Ba2ZnReO6 (space group Fm-3m), Sr substituting for Ba, 1 in 8 / r²SCAN+rVV10 / substitution energy E_sub: 0.13 eV
CdIrSn2 (space group Cmcm, orthorhombic) / GGA-PBEsol / formation energy from the elements: -0.19 eV per atom